Calculated properties

| Formula | Case | Method | Remark | Harmonic free energy of adsorption at 10 Pa (200 °C) [eV] | Harmonic free energy of adsorption at 10 Pa (300 °C) [eV] | Harmonic free energy of adsorption at 10 Pa (400 °C) [eV] |
|---|---|---|---|---|---|---|
| PF$_{3}$ on Si-terminated RhSi(011) (MnP prototype, axes b < a < c) | - | optB88-vdW//rev-vdW-DF2 | the same calculation in rev-vdW-DF2 missed its lab check on binding energies | 0.09 | 0.34 | 0.58 |
| CHCNH$_{2}$ adsorbed on the Ni/Si-terminated NiSi(111) surface | - | optB88-vdW//rev-vdW-DF2 | the same calculation in rev-vdW-DF2 missed its lab check on binding energies | -1.71 | -1.42 | -1.13 |
| AlH$_{2}$Cl adsorbed on the Al/Co-terminated CoAl(110) surface | - | RPBE//rev-vdW-DF2 | the same calculation in rev-vdW-DF2 missed its lab check on binding energies | -1.77 | -1.53 | -1.29 |
| Al(N(CH3)2)2Br adsorbed on Al/Sc-terminated Al3Sc(111) | - | rev-vdW-DF2 | this method missed its lab check on binding energies | -0.59 | -0.27 | 0.04 |
| SiI$_{2}$/C54-TiSi$_{2}$(131) (Si/Ti-terminated, axis convention a < b < c) | - | rev-vdW-DF2 | this method missed its lab check on binding energies; some starts fell apart, so it may be short-lived | -1.73 | -1.46 | -1.19 |
| BF$_{3}$* on Rh(111) | - | r2SCAN+rVV10//rev-vdW-DF2 | the same calculation in rev-vdW-DF2 missed its lab check on binding energies; the slab's lower magnetic state isn't used | 0.70 | 0.90 | 1.09 |
| adsorbed SiFI3 on the Mo–Si-terminated t-MoSi2(110) surface (t = tetragonal) | - | r2SCAN+rVV10//rev-vdW-DF2 | the same calculation in rev-vdW-DF2 missed its lab check on binding energies | -1.65 | -1.38 | -1.11 |
| SiH$_{3}$OC(CH$_{3}$)(CHC(CH$_{3}$)(O))/PtSi(011) (Si-terminated, cell axes b < a < c) | - | RPBE//rev-vdW-DF2 | the same calculation in rev-vdW-DF2 missed its lab check on binding energies; a lower, chelated state may have been missed | 0.40 | 0.70 | 1.00 |
| CH$_{3}$NH$_{2}$* on Mo(321) | - | rev-vdW-DF2 | this method missed its lab check on binding energies | -0.15 | 0.08 | 0.32 |
| CH3CH2CH2CH3 adsorbed on Si-terminated tetragonal WSi2(112) | - | r2SCAN+rVV10//rev-vdW-DF2 | the same calculation in rev-vdW-DF2 missed its lab check on binding energies | 0.71 | 0.93 | 1.14 |
| MoO$_{2}$I adsorbate on Mo$_{3}$Si(110), Si-terminated | - | optB88-vdW//rev-vdW-DF2 | the same calculation in rev-vdW-DF2 missed its lab check on binding energies | -3.11 | -2.80 | -2.50 |
| CH3CH2CH2CH3 adsorbed on Al/Ni-terminated NiAl(110) | - | optB88-vdW//rev-vdW-DF2 | the same calculation in rev-vdW-DF2 missed its lab check on binding energies | 0.67 | 0.89 | 1.11 |
| CH3CCH adsorbed on W(110) | - | RPBE//rev-vdW-DF2 | the same calculation in rev-vdW-DF2 missed its lab check on binding energies | -2.19 | -1.92 | -1.65 |
| Ru(EtCp)(dmpd) adsorbed on Ru(10-11) | dmpd: 2,4-dimethylpentadienyl | r2SCAN+rVV10//rev-vdW-DF2 | the same calculation in rev-vdW-DF2 missed its lab check on binding energies | -0.99 | -0.70 | -0.41 |
| Al(N(CH$_{3}$)$_{2}$)F$_{2}$ adsorbate on IrAl(110) with mixed Al/Ir termination | - | optB88-vdW//rev-vdW-DF2 | the same calculation in rev-vdW-DF2 missed its lab check on binding energies | -1.28 | -0.99 | -0.70 |
| SiF$_{2}$* on Ir(211) | - | rev-vdW-DF2 | this method missed its lab check on binding energies | -2.06 | -1.81 | -1.56 |
| adsorbed RuCl4 on Al-terminated RuAl(100) | - | r2SCAN+rVV10//rev-vdW-DF2 | the same calculation in rev-vdW-DF2 missed its lab check on binding energies; may be bound too weakly, as this method favours another spin | -5.61 | -5.33 | -5.05 |
| ZrCl4 adsorbed on Si-terminated ZrSi2(021) (axes c < a < b) | - | r2SCAN+rVV10//rev-vdW-DF2 | the same calculation in rev-vdW-DF2 missed its lab check on binding energies | -0.26 | 0.01 | 0.28 |
| Rh(acac)(CO)2 adsorbed on Al/Rh-terminated RhAl(110) | acac: acetylacetonate | rev-vdW-DF2 | this method missed its lab check on binding energies | -1.22 | -0.89 | -0.57 |
| CH$_{3}$C(O)CHCO* on Cu(111) | - | rev-vdW-DF2 | this method missed its lab check on binding energies | 0.44 | 0.73 | 1.01 |
| HCN adsorbed on the (010) surface of ScSi with mixed Sc/Si termination (lattice parameters c < a < b) | - | r2SCAN+rVV10//rev-vdW-DF2 | the same calculation in rev-vdW-DF2 missed its lab check on binding energies | -0.70 | -0.46 | -0.22 |
| CH3CN adsorbed on Co(0001) | - | rev-vdW-DF2 | this method missed its lab check on binding energies | -0.53 | -0.28 | -0.02 |
| HI adsorbed at the Al-terminated γ-TiAl(110) surface | - | r2SCAN+rVV10//rev-vdW-DF2 | the same calculation in rev-vdW-DF2 missed its lab check on binding energies; the slab's lower magnetic state isn't used | 0.76 | 0.97 | 1.18 |
| CH$_{3}$CCH on CsCl-type RuSi(110) terminated by both Ru and Si | - | r2SCAN+rVV10//rev-vdW-DF2 | the same calculation in rev-vdW-DF2 missed its lab check on binding energies | -0.56 | -0.29 | -0.02 |